Computed values

We ran HSE06 on N_O near the Al2O3/GaN(0001) interface (1.8 Å from the N-face GaN (000-1) interface (interface 2) into the amorphous Al2O3, bonded to 3 Al) (remark: one site in one model; includes a wider rearrangement of the stack; this method missed its lab check) and found that its thermodynamic charge transition level ε(+2/0) referenced to the GaN valence band maximum is 0.56 eV, its distance below the GaN CBM of the Fermi level at which charge states +2 and 0 have equal formation energy is 2.65 eV, its E_t − E_v (+2/0), a-Al2O3 is 1.82 eV and its (+2/0) charge transition level below the CBM of amorphous Al2O3 is 3.62 eV.

We ran r2SCAN on a Ga dangling bond (backed by three N) with added SH near the interface of SiO2 on the polar faces of GaN (0.7 Å into the GaN from interface 1, the Ga face, (0001), of GaN against SiO2) (remark: one site in one model; a metastable level in HSE06; a lower structure may be missing; the passivant also bonds to other atoms; a nearby site is lower; a lower state of another sort isn't counted; its depth differs with its charge; the same calculation in HSE06 missed its lab check) and found that its thermodynamic charge transition level ε(+2/+1) referenced to the GaN valence band maximum is 0.83 eV and its thermodynamic charge transition level ε(+1/0) referenced to the GaN valence band maximum is 0.08 eV.